DFT results

| crystal | space group | case | method | remark | result |
|---|---|---|---|---|---|
| ordered MoS0.5Se0.5Te | P3m1 | - | DFT-HSE06 | - | calculated widest gap near the Fermi level 0.511 eV; calculated gap between filled and empty levels 0.511 eV |
| WMo3 | Immm | (010) surface, 6.7 Å film | DFT-r2SCAN | doubtful: it includes the strain energy of another functional's geometry | surface energy 3.2 J/m2 |
| (100) PtNiGeSi surface | Pmn2$_1$ | 5.3 Å thick film | DFT-PBE | - | density of states within about 0.2 eV of the Fermi level 0.509 states/eV per atom |
| RuSeTe | Pmn2$_1$ | - | DFT-PBE | - | lowest optical phonon at the zone centre (negative if imaginary) 106.8 cm⁻¹ |
| (11$\bar{2}$0) ordered Cd$_{0.5}$Hg$_{0.5}$S surface | R3m | 4.1 Å thick film | HSE06@PBE | - | calculated smallest direct gap 2.490 eV |
| titanium orthosilicate | C2 | - | PBE0 | - | calculated band gap 6.0 eV |
| Al3NP2 | Pm | - | TPSS | doubtful | hole mass (harmonic mean over directions) 0.414 m_e |
| ScNbSi2 | Pmn21 | (100) surface, 3.7 Å film | DFT-PBE | - | electron affinity 4.1 eV |
| (100) MoWTa surface | Fmm2 | 4.8 Å thick film | DFT-PBE | - | density of states within about 0.2 eV of the Fermi level 1.387 states/eV per atom |
| Li$_3$Cl$_2$I | I4/mmm | - | DFT (LDA) | - | volume 19 Å³/atom |
| Ti4NbN5 | R-3m | - | DFT-r2SCAN | - | density of states within about 0.4 eV of the Fermi level 0.407 states/eV per atom |
| MgSnCTe | R3m | (11-20) surface, 3.9 Å film | DFT-PBE | - | electron affinity 3.7 eV |